Simulation summary

orthorhombic Sr2Ag5Zn5 [Pmmm] by r²SCAN => formation energy -0.21 eV per atom
CuInSnS4 thiospinel [Imma] by r²SCAN => density 4.85 g/cm³, energy above competing phases -17 meV/atom, cohesive energy 3.65 eV/atom [experiment: CuInSnS4 (cubic, Fd-3m): density 4.86 g/cm³ (direct density measurement)]